Calculated properties

Ru2Be2Si (I4/mmm) by r2SCAN meta-GGA => magnetic moment 0.00 Bohr magnetons per atom
KAuTe (P63/mmc), share: 40 by HSE06 with 40% exact exchange => E_g (HSE06, α = 40%) 0.57 eV